Calculated properties

crystal; case; theory; remark; fragmentation energy, N → 2 + 2 atoms, both fragments adsorbed [eV]
Ni_4 on β-Si3N4(10-10) (4.5 NH2 nm⁻² and 4.5 NH nm⁻²); putative global minimum, unreacted with the surface; HSE06+D3(BJ)//r2SCAN+rVV10; "the same calculation in r2SCAN+rVV10 missed its lab check; an atom lies within the surface; rests on an intact structure that is metastable against reacting with the surface"; 0.57
cluster of 4 W atoms on the bare monoclinic WO3(001) surface; putative global minimum, unreacted with the surface; PBEsol; "the same calculation in r2SCAN+rVV10 missed its lab check; may include a change of the surface itself; an atom lies within the surface; includes a change of depth between the clusters; rests on an intact structure that is metastable against reacting with the surface"; -0.10